interstitial H atom near the interface of Al0.25Ga0.75As strained in-plane to GaAs(001), interface 1, 0.1 Å into the GaAs, charge-dependent bonding: 1 As + 1 Ga (q = +1), 1 Ga (q = -1) by DFT-HSE06 (remark: one site in one model; a metastable level; this method missed its lab check) -> thermodynamic charge transition level ε(0/-1) referenced to the Al0.25Ga0.75As valence band maximum 0.52 eV, depth of the (0/-1) level below the Al0.25Ga0.75As conduction band minimum 1.06 eV
clean platinum (111) surface, ordered monolayer of the amine C18H39N (R-NH2 → RNH2*, R = octadecyl), 5 molecules/nm², 1 per cell by BEEF-vdW on rev-vdW-DF2 geometries (remark: not checked against measurements) -> average reaction energy per adsorbate (uncoated surface and gas as reference, negative = favourable) -1.42 eV, Φ_bare 5.92 eV
β-Si3N4(10-10) with NH2 and NH coverages of 4.5 and 4.5 nm⁻², band of the N-H stretch of weakly hydrogen-bonded NH bonded to two Si (3 modes per cell) at the reacting site after the step N-H* + HfCl4 → N-HfCl3* + HCl, in-plane cell area of 1.3 nm² by rev-vdW-DF2 (remark: not checked against measurements; the product may have lower forms) -> absolute IR intensity A per cell (E-field perpendicular to the surface) 130 km/mol
OH⁻ attack on a Ti(OH)3-OTi(OH)3 cluster representing TiO2 with Ti–O bond rupture in aqueous medium, explicit solvation by 6 extra waters, 1 molar etchant, hydrolytic mechanism by ωB97M-V/C-PCM//B3LYP-D4 (remark: this method missed its lab check; the metal has fewer neighbors than in many solids, so may react far more easily than its film; the metal may hold too few waters; ωB97M-V's barriers on metals are below measured ones; forms with a further bridge, which can be much lower, were left out) -> effective activation Gibbs energy at 25 °C (maximum rise above the lowest preceding minimum, reactants included) 35.7 kJ mol⁻¹, log10 k (Eyring, per bond, k in s⁻¹, 25 °C, 1 M etchant) 6.5
Se-substituted Si3Ge (P-4m2, 6.25% of Ge atoms replaced, dopant density 7.5×10²⁰ cm⁻³), neutral dopants arranged periodically in an ordered alloy, fixed undoped r2SCAN cell, without spin-orbit interaction by LAK on r²SCAN geometries (remark: not checked against measurements; its carriers are neither clearly free nor bound) -> energy of the electron valley a fraction 0.33 from Γ toward Z, referenced to the CBM, undoped host 0.156 eV
bare β-Ga2O3(010), Cl atom (bonded to 2 Ga of the surface) of reacted Cl2 (split into Cl (on O) and Cl (on Ga)), coverage 0.73 per nm² by r²SCAN ΔSCF on r²SCAN+rVV10 geometries (remark: its lab check passed, but had no case like this; the surface is metastable, as it has a lower form; other products may be lower) -> E_B(Cl 2p3/2) (adsorbate-free surface E_vac = 0, calibrated to one experimental line) 205.52 eV
O dangling bond (backed by one Si) with added H near the interface of amorphous SiO2 on monolayer MoS2, 1.5 Å from interface 1 on the amorphous SiO2 side by HSE06+D3(BJ) (remark: one site in one model; a lower structure may be missing; this method missed its lab check) -> binding energy (positive if bound) relative to interstitial H 5.1 Å into the amorphous SiO2 (Fermi level at the VBM of monolayer MoS2) 3.00 eV, binding energy (positive if bound) relative to interstitial H 5.1 Å into the amorphous SiO2 (Fermi level at mid-gap of monolayer MoS2) 3.00 eV, binding energy (positive if bound) relative to interstitial H 5.1 Å into the amorphous SiO2 (Fermi level at the CBM of monolayer MoS2) 2.54 eV
NH2O⁻ attack on a GeH(SiH3)(OH)-SiH3 cluster representing SiGe with Ge–Si bond rupture in aqueous medium, direct mechanism with no adduct intermediate, 3 additional explicit waters, etchant concentration 1 mol/L by ωB97M-V/SMD//B3LYP-D4 (remark: this method missed its lab check) -> relative Gibbs energy of the pre-reactive complex (25 °C, separated reactants as zero) 2.8 kJ mol⁻¹, free energy at 25 °C of the bond-cleaved intermediate with a new group on the centre, relative to the isolated reactants 69.7 kJ mol⁻¹, Gibbs free energy of the second transition state (H transfer) relative to the separated reactants at 25 °C 82.0 kJ mol⁻¹, Gibbs free energy change from the separated reactants to the product complex at 25 °C -9.5 kJ mol⁻¹
isolated slab with 6 metal-atom layers built from bulk P21/c ZrO2 in the (-111) orientation, 2 Zr of the second cation layer replaced by La, with 1 O vacancy, per 44 Å² cell, no adsorbates by LDA on r²SCAN+rVV10 geometries (remark: the same calculation in r2SCAN+rVV10 missed its lab check; includes a move of the O vacancy to the surface) -> La segregation energy with respect to the middle of the slab (negative values favour segregation) -0.481 eV per La
clean InAs(110), reaction NH3(g) → NH2* + H* (dissociative adsorption; NH2 goes to the In atom and H to the As atom) at two bonded surface atoms (bare In and bare As), 1.57 nm² cell by r²SCAN+rVV10 (remark: this method missed its lab check on barriers) -> E_a from the adsorbed state 2.15 eV, apparent activation energy (TS relative to the separated reactants) 0.98 eV, reverse activation energy 0.45 eV
alpha-quartz germania (P3_121, trigonal), Y-H pair (Y_Ge–H_i), charge 0, atom: Y with 4 O at 2.07 to 2.30 Å, part of the defect by HSE06 ΔSCF on r²SCAN geometries (remark: such values missed their lab check, which had only other elements) -> Y 3d XPS chemical shift vs. Y on the Ge site (q = -1) 1.27 eV
3C-silicon carbide (F-43m, cubic), Si-site Be, 3C polytype, charge 0, spin 1, about C2v symmetry, nucleus: Si with 4 C at 1.87 to 1.90 Å, 1.87 Å from the atom with the most spin, mean of 4 alike by DFT-HSE06 (remark: the isotropic part lacks core polarization) -> ²⁹Si Fermi contact term 12.4 MHz, axial component b of the ²⁹Si hyperfine tensor (A∥ = a + 2b) -0.54 MHz
F-for-O substitution in amorphous In-Zn oxide with 1 In to every 3 Zn, charge +1, as a fluoride ion, with F bonded to Zn at 2.01 Å, In at 2.13 Å, Zn at 2.17 Å by DFT-r2SCAN (remark: a learned potential made the glass) -> highest harmonic wavenumber of the defect with the host atoms frozen 420 1/cm, Bader charge of that F -0.79 e
diamond cubic silicon, Sn-C pair (Sn_Si–C_i), spin-polarized, total moment 1 μB at charge state +1 and 0 μB at charge state 0 by DFT-HSE06 -> (+1/0) charge transition level above the VBM 0.32 eV, (+1/0) charge transition level below the CBM 0.82 eV
wurtzite beryllia (P6_3mc, hexagonal), Li-Li pair (Li_Be–Li_Be), lowest-energy structure taken separately for each charge by DFT-HSE06 (remark: not checked against measurements) -> change in defect formation energy at -1.5% volumetric strain under hydrostatic deformation, charge state 0 244 meV, change in defect formation energy at +1.5% volumetric strain under hydrostatic deformation, charge state 0 -248 meV, strain-induced shift in formation energy under -2% in-plane biaxial strain on (001), charge state q = 0 373 meV, strain-induced shift in formation energy under +2% in-plane biaxial strain on (001), charge state q = 0 -472 meV, formation energy at -1% strain under [100] uniaxial stress relative to the unstrained crystal, charge state 0, energetically most favourable orientation -40 meV, formation energy at +1% strain under [100] uniaxial stress relative to the unstrained crystal, charge state 0, energetically most favourable orientation -161 meV
a free-standing (001) film of 6 cation layers cut from polar orthorhombic (Pca21) Hf0.5Zr0.5O2, polar axis c, Hf and Zr in alternate planes, 1×2 cell, with 2 × (OH⁻ added on the positive face and H⁺ added on the negative face), doped with 1 La for Hf and 1 F for O per 53 Å² cell, dopants in the outermost cation layer at the polarization's negative face by r²SCAN on r²SCAN+rVV10 geometries (remark: the same calculation in r2SCAN+rVV10 missed its lab check; includes a lasting rearrangement of the host with the dopants in the middle; includes a rearrangement of a face with the dopants in the middle) -> La segregation energy with respect to the middle of the slab (negative values favour segregation) -1.916 eV per La
bare Cu(111) surface, N atom (bonded to C and Mo) of intact adsorbed Mo(NtBu)2(NMe2)2, 0.67 nm⁻² coverage by PBEsol ΔSCF on r²SCAN+rVV10 geometries (remark: not checked against measurements; a charge-transfer final state, so the main line may lie higher) -> core-level N 1s binding-energy shift (relative to N bonded to C and Mo in gaseous Mo(NtBu)2(NMe2)2, after adding the adsorbate-free surface's work function) 0.10 eV
tantalum monocarbide (Fm-3m, cubic), Be diffusion by exchange with a vacancy, substituting for Ta, as a complex with a vacant Ta site by DFT-r2SCAN (remark: not checked against measurements; the lowest pair isn't fully relaxed) -> impurity–vacancy binding energy (positive if attractive) -0.10 eV
gas-phase ligand exchange Nb((CH3)3CN)(N(CH3)2)3 + AlH(CH3)2 → NbH((CH3)3CN)(N(CH3)2)2 + Al(N(CH3)2)(CH3)2 by ωB97X-D3(BJ) -> r(Nb–N) of the reacting bond in the first reactant 2.00 Å, BO_Mayer(Nb–N) of the reacting bond in reactant 1 0.85, Hirshfeld atomic charge on niobium in reactant 1 0.78 e, length of the reacting Al–H bond in the second reactant 1.59 Å, Mayer bond order (MBO) of the reactive Al–H bond in the second reactant 0.94, q(Al) (Hirshfeld, second reactant) 0.55 e
(0001)-oriented wurtzite AlN between shorted (111)-oriented platinum electrodes, 8 cation planes thick, fcc Pt strained to fit the film, abrupt single-domain model, with 1/3 N removed and 1/3 O added for each outermost cation at its top interface, polarized toward the top interface, at the interface that the polarization points away from by r²SCAN+rVV10 (remark: not checked against measurements; an electrode reconstructed) -> N_contacts/A for N(film)–Pt(electrode) 12.0 per nm², d_min(N_film–Pt_electrode) 2.17 Å, mean contact distance d(N_film–Pt_electrode) 2.18 Å, N_contacts/A for Al(film)–Pt(electrode) 28.0 per nm², d_min(Al_film–Pt_electrode) 2.76 Å, mean contact distance d(Al_film–Pt_electrode) 3.00 Å
phosphorus-doped oxide (PSG) with 1 P per 8 Si (Si32P4O74 cell), reaction Si-O + H2S → Si-SH + H-O of one molecule with one Si-O bond, single reaction site picked for a low TS: breaking bond 1.62 Å, first shell of attacked Si 4 O, first shell of leaving O 2 Si, angle at leaving atom 132° by rev-vdW-DF2 on r²SCAN+rVV10 geometries (remark: barely checked against measurements; the glass is a bond-switching model; probably about 0.2 eV too low, to judge by coupled cluster on molecules) -> TS energy (relative to the isolated molecule and bare glass) 1.07 eV, energy barrier relative to the most stable pre-reaction complex at the bond 1.20 eV
hydroxylated wurtzite ZnO(0001) (5.6 bridging OH/nm²), surface O atom (bonded to H and Zn, and to Hf of the adsorbate; donating an H bond to O; 0.6 Å above the adsorbate-free surface's top heavy atom) beside the adsorbed product of the step O-H* + Hf(NMe2)4 → O-Hf(NMe2)3* + HNMe2, 0.92 nm⁻² coverage by r²SCAN+rVV10 (remark: the slab has an unscreened polarization field; the product may have lower forms) -> r(O-H) 0.97 Å, r(O-Zn) 2.05 Å, r(O_surf–Hf_ads) 2.18 Å, r(H···O) as hydrogen-bond donor 2.10 Å
copper substituted for nickel at the (111) twin boundary in MnP-structured NiSi, solute coverage 2.63 atoms/nm² by DFT-r2SCAN -> min. Cu-Si interatomic distance, d_min 2.38 Å, min. Cu-Ni interatomic distance, d_min 2.58 Å, change in grain boundary normal expansion with respect to the clean boundary 0.04 Å
α-quartz SiO2 (P3221), As on Si's site next to Ga on Si's site, charge -1, spin 1/2, about C1 symmetry, nucleus: O with 1 Si at 1.62 Å and 1 As at 1.84 Å, 1.84 Å from the atom with the most spin by DFT-HSE06 (remark: this charge is never the stable one) -> ¹⁷O hyperfine coupling (A_xx + A_yy + A_zz)/3 -119 MHz, A_dip(¹⁷O) (A∥ = A_iso + 2A_dip) -40.3 MHz, quadrupolar coupling constant χ of oxygen-17 -5.72 MHz, quadrupole asymmetry parameter 0.81, Voronoi spin population of the atom 0.233 electrons, spin-up minus spin-down s occupation in the atom's PAW sphere 0.015 electrons